Simulation summary

[r2SCAN meta-GGA] a-In–Ga–Zn–O with cation ratio In:Ga:Zn = 3:1:1, In atom (bonded to 5 O; 3.84 Å from the defect) at an O vacancy holding one H (charge -1; as H on metal; the missing O was bonded to 2 In and 2 Zn; nearest metals Zn at 1.7 Å, In at 1.9 Å, Zn at 2.2 Å, In at 2.4 Å and Zn at 3.3 Å) (remark: such values missed their lab check, which had only other elements; a learned potential made the glass; it may ionize in a larger cell; metals trap two of the electrons, and in HSE06 such forms are almost never as stable as charge +1): ¹¹⁵In quadrupolar coupling constant C_Q = 180 MHz, ηQ = 0.34